Simulation summary

We ran DFT-r2SCAN on a Si dangling bond backed by two C and one N near the nitrided SiO2/4H-SiC(11-20) interface (0.6 Å into the 4H-SiC from interface 2, total charge +1, reaction: Si-H → bare Si + H in a nearby bond) (remark: one path at one site in one model; an end point may not be fully relaxed; the same calculation in HSE06 missed its lab check) and found that its energy of the transition state relative to the neutral passivated site alone and a hole at the valence edge of 4H-SiC is 2.39 eV and its energy of the final state relative to the neutral passivated site alone and a hole at the valence edge of 4H-SiC is 2.21 eV.